First-principles data

formula	space group	measured	functional	remark	E_form [eV/atom]
tetragonal ZnIn₈	I4/mmm	-	mBEEF	doubtful: it includes the strain energy of another functional's geometry	0.0
cubic VCr	Fd3̄m	-	r2SCAN+rVV10	-	0.1
monoclinic Y₆AuSe₅	C2/m	-	r²SCAN	doubtful: it includes the strain energy of another functional's geometry	-1.9
monoclinic La₂Fe₂P₂N	C2/m	-	AM05	doubtful: it includes the strain energy of another functional's geometry	-1.2
SiGe3S4Se4	P1	-	SevenNet-l3i5+D3(BJ) (machine-learned potential)	-	-0.4
tetragonal MoCoNi₂	I4/mmm	-	mBEEF	doubtful: it includes the strain energy of another functional's geometry	0.0
cubic BaInBi₄	F4̄3m	-	r²SCAN	-	-0.3
cubic ordered Ta₀.₂₅Nb₀.₇₅Ni₄Al	P4̄3m	-	BEEF-vdW	doubtful: it includes the strain energy of another functional's geometry	-0.3
PdAuCu2Sn2	Imma	-	OFR2	doubtful: it includes the strain energy of another functional's geometry	-0.1
orthorhombic PbBrI	Pnma	-	PET-MAD-S 1.6+D3(BJ) (machine-learned potential)	-	-1.1
monoclinic La₂SiO₅	P2₁/c	-	vdW-DF	doubtful: it includes the strain energy of another functional's geometry	-3.4
hexagonal BaO	P6₃/mmc	BaO (Fm-3m): formation enthalpy -133 kcal/mol (298 K)	r2SCAN+D3(BJ)-ATM	-	-2.8
Ta6PdPt	Pm-3	-	GGA-PBEsol	-	-0.3
orthorhombic Ta₂Rh₃	Fdd2	-	PET-MAD-S 1.6 (machine-learned potential)	-	-0.5
CsTlTe	P3m1	-	GGA-PBEsol	-	-0.6
orthorhombic HfTiRu	Cmcm	-	MS0	doubtful: it includes the strain energy of another functional's geometry	-0.5